Calculated properties

Formula, Symmetry, Case, Theory, Remark, Result
4H-SiC, -, "Pt dopant on a Si site (PtSi), hexagonal Si site, spin moment 0 μB in charge state +2 and 1 μB in charge state +1", r2SCAN, such energies were too low in their lab check, "photon energy of vertical emission on electron capture at charge +2, if radiative 2.02 eV; vertical absorption energy for exciting an electron from the defect at charge +1 to the conduction band 2.53 eV; vertical photoluminescence energy for hole capture at charge +1 0.08 eV; Franck-Condon photoionization energy for hole release from charge +2 0.59 eV"
monoclinic HfO₂, -, "Ir dopant on a Hf site (IrHf), total magnetic moment 0 μB for q = -1 and 1 μB for q = -2", HISS, a lower electronic state was found; one charge is never the lowest (negative U); the host also self-traps holes; such values missed their lab check, vertical photoluminescence energy for hole capture at charge -2 2.12 eV
HfSiO₄, "I4₁/amd, No. 141", "Al dopant on a Si site (AlSi), total magnetic moment 2 μB for q = +1 and 1 μB for q = 0", DD-r2SCAN, the same atoms are lower as another defect; such values missed their lab check, "photon energy of vertical emission on electron capture at charge +1, if radiative 6.30 eV; Franck-Condon photoionization energy for hole release from charge +1 2.29 eV"
alpha-quartz SiO₂, "P3₂21, No. 154", "Nb dopant on a Si site (NbSi), total magnetic moment 1 μB for q = 0 and 2 μB for q = -1", HISS, such values missed their lab check, "photon energy of vertical emission on electron capture at charge 0, if radiative 0.32 eV; vertical absorption energy for exciting an electron from the defect at charge -1 to the conduction band 3.02 eV; vertical photoluminescence energy for hole capture at charge -1 5.95 eV; Franck-Condon photoionization energy for hole release from charge 0 8.66 eV"
β-Si₃N₄, -, "P dopant on a Si site complexed with H in an interstitial position (P_Si–Hᵢ), total magnetic moment 1 μB for q = +1 and 0 μB for q = 0", HISS, it has rearranged away from the named sites; one charge is never the lowest (negative U); such values missed their lab check, "photon energy of vertical emission on electron capture at charge +1, if radiative 3.30 eV; vertical absorption energy for exciting an electron from the defect at charge 0 to the conduction band 6.06 eV; vertical photoluminescence energy for hole capture at charge 0 0.56 eV; Franck-Condon photoionization energy for hole release from charge +1 3.33 eV"
diamond cubic Si, Fd-3m, "Ag on Si's site next to interstitial H, net spin 2 μB at charge 0 and 1 μB at charge -1", HSE06, the spin is unsure; such energies were too low in their lab check, "photon energy of vertical emission on electron capture at charge 0, if radiative 0.25 eV; vertical absorption energy for exciting an electron from the defect at charge -1 to the conduction band 0.54 eV; vertical photoluminescence energy for hole capture at charge -1 0.60 eV; Franck-Condon photoionization energy for hole release from charge 0 0.89 eV"
monoclinic ZrO2, P21/c, "Os on Zr's site, net spin 1 μB at charge -3 and 0 μB at charge -4, in a metastable form at charge -3", HISS, one charge is never the lowest (negative U); the host also self-traps holes; such values missed their lab check, vertical photoluminescence energy for hole capture at charge -4 3.96 eV; Franck-Condon photoionization energy for hole release from charge -3 5.93 eV
beta-Ga2O3, C2/m, "Mg on Ga's site, on the Ga site with 6 O neighbours at a mean 2.00 Å, net spin 1 μB at charge 0 and 0 μB at charge -1", HISS, the host also self-traps holes; this level is far from its measurements; such values missed their lab check, vertical photoluminescence energy for hole capture at charge -1 0.06 eV; Franck-Condon photoionization energy for hole release from charge 0 2.97 eV
InGaZnO₄, "P2/m, No. 10", "O vacancy defect (VO), cation-ordered structure, O site coordinated by 3 In + 1 Zn, average distance 2.12 Å, total magnetic moment 1 μB for q = +1 and 0 μB for q = 0, metastable configuration for q = 0", DD-r2SCAN, one charge is never the lowest (negative U); such values missed their lab check, "photon energy of vertical emission on electron capture at charge +1, if radiative 0.05 eV; vertical absorption energy for exciting an electron from the defect at charge 0 to the conduction band 2.23 eV; vertical photoluminescence energy for hole capture at charge 0 1.85 eV; Franck-Condon photoionization energy for hole release from charge +1 4.03 eV"
C, Fd-3m, "Os on C's site, net spin 1 μB at charge +1 and 0 μB at charge 0", DD-r2SCAN, such values missed their lab check, "photon energy of vertical emission on electron capture at charge +1, if radiative 5.00 eV; vertical absorption energy for exciting an electron from the defect at charge 0 to the conduction band 5.09 eV; vertical photoluminescence energy for hole capture at charge 0 0.49 eV; Franck-Condon photoionization energy for hole release from charge +1 0.59 eV"
AlN, -, "Y dopant on an Al site complexed with an Al vacancy defect (YAl–VAl), spin magnetic moments of 1 and 0 μB in charge states -2 and -3, respectively, metastable in charge state -3", r2SCAN, such energies were too low in their lab check, "photon energy of vertical emission on electron capture at charge -2, if radiative 1.63 eV; vertical absorption energy for exciting an electron from the defect at charge -3 to the conduction band 3.31 eV; vertical photoluminescence energy for hole capture at charge -3 1.60 eV; Franck-Condon photoionization energy for hole release from charge -2 3.27 eV"
diamond-cubic Ge, Fd-3m, "interstitial C, net spin 1 μB at charge +1 and 0 μB at charge 0", HISS, the spin is unsure; such values missed their lab check, "photon energy of vertical emission on electron capture at charge +1, if radiative 0.40 eV; vertical absorption energy for exciting an electron from the defect at charge 0 to the conduction band 0.69 eV; vertical photoluminescence energy for hole capture at charge 0 0.37 eV; Franck-Condon photoionization energy for hole release from charge +1 0.66 eV"
HfZrO4, Pc, "W on Hf's site, net spin 1 μB at charge -5 and 0 μB at charge -6", r2SCAN, one charge is never the lowest (negative U); the same atoms are lower as another defect; an unsure charge correction; one charge would lose its carrier to a band; the host also self-traps holes; such energies were too low in their lab check, vertical photoluminescence energy for hole capture at charge -6 3.70 eV
GaP, -, "O dopant on a P site (OP), total magnetic moment 1 μB for q = 0 and 0 μB for q = -1", r2SCAN, such energies were too low in their lab check, "photon energy of vertical emission on electron capture at charge 0, if radiative 0.24 eV; vertical absorption energy for exciting an electron from the defect at charge -1 to the conduction band 1.59 eV; vertical photoluminescence energy for hole capture at charge -1 0.26 eV; Franck-Condon photoionization energy for hole release from charge 0 1.60 eV"
InP, -, "Ga dopant on a P site (GaP), total magnetic moment 2 μB for q = 0 and 1 μB for q = -1", HSE06, the spin is unsure; such energies were too low in their lab check, "photon energy of vertical emission on electron capture at charge 0, if radiative 0.27 eV; vertical absorption energy for exciting an electron from the defect at charge -1 to the conduction band 0.80 eV; vertical photoluminescence energy for hole capture at charge -1 0.55 eV; Franck-Condon photoionization energy for hole release from charge 0 1.08 eV"
bixbyite In₂O₃, "Ia3̄, No. 206", "Mo dopant on an In site (MoIn), In site with 6 O ligands, mean bond length 2.19 Å, net spin moment 0 μB when the charge is +3 and 1 μB when it is +2", HISS, the host also self-traps holes; such values missed their lab check, vertical photoluminescence energy for hole capture at charge +2 0.81 eV; Franck-Condon photoionization energy for hole release from charge +3 2.85 eV